DFT results

crystal, symmetry, case, theory, mean distance from S to its 4 nearest neighbours [Å]
FeSeS, P21212, 2 + 2 superlattice, DFT-PBEsol, 2.279